{"formula": "surface-fluorinated (1̄11)-oriented monoclinic HfO₂ (fluorine areal density 18.3 nm⁻²)", "case": "O atom (bonded to C, and to Hf of the surface) of intact adsorbed EtCOOH, coverage 0.76 per nm²", "xc": "PBEsol ΔSCF on r2SCAN+rVV10 geometries", "remark": "its lab check passed, but had no case like this; the surface is metastable, as it has a lower form; a bond of the surface opens", "core-level O 1s binding energy (from the vacuum level of the adsorbate-free surface, calibrated to one measured line) [eV]": 539.17, "core-level O 1s binding-energy shift (relative to the substrate's own line) [eV]": 1.34}
{"formula": "α-cristobalite SiO2(101) with 4.9 single silanols per nm²", "case": "surface O atom (bonded to Si, and to Si of the adsorbate; level with the adsorbate-free surface's top heavy atom) beside the adsorbed product of the step O-SiH2(NHtBu)* + O3 → O-SiH(NHtBu)(OOOH)* (earlier: SiH2(NHtBu)2 binds at O-H and loses NHtBu as tBuNH2), coverage 0.61 per nm²", "xc": "PBEsol ΔSCF on r2SCAN+rVV10 geometries", "remark": "its lab check passed, but had no case like this; the product may have lower forms", "core-level O 1s binding energy (from the vacuum level of the adsorbate-free surface, calibrated to one measured line) [eV]": 538.03, "core-level O 1s binding-energy shift (relative to the substrate's own line) [eV]": 0.09}
{"formula": "(0001)-oriented wurtzite-phase ZnO, surface-hydroxylated to 5.6 bridging OH groups/nm²", "case": "surface O atom (bonded to H and Zn, and to Sn of the adsorbate; 0.7 Å above the adsorbate-free surface's top heavy atom) beside the adsorbed product of the step O-H* + SnI4 → O-SnI3* + HI, coverage 0.92 per nm²", "xc": "r2SCAN ΔSCF on r2SCAN+rVV10 geometries", "remark": "its lab check passed, but had no case like this; the slab has an unscreened polarization field; the slab's own field lowers the top's lines by roughly 0.2 eV against the substrate's; the product may have lower forms", "core-level O 1s binding energy (from the vacuum level of the adsorbate-free surface, calibrated to one measured line) [eV]": 535.54, "core-level O 1s binding-energy shift (relative to the substrate's own line) [eV]": 2.27, "initial-state part of the O 1s shift (relative to the substrate's own line) [eV]": 1.53}
{"formula": "hydroxylated β-Ga₂O₃(010) surface with 5.8 terminal and 5.8 bridging OH groups per nm²", "case": "O atom (in CHO2; bonded to C, and to Ga of the surface; one of 2 alike) of the adsorbed product of the step OH* + HCOOH → O2CH* + H2O, coverage 0.73 per nm²", "xc": "PBEsol ΔSCF on r2SCAN+rVV10 geometries", "remark": "its lab check passed, but had no case like this; the product may have lower forms", "core-level O 1s binding energy (from the vacuum level of the adsorbate-free surface, calibrated to one measured line) [eV]": 537.31, "core-level O 1s binding-energy shift (relative to the substrate's own line) [eV]": 1.54}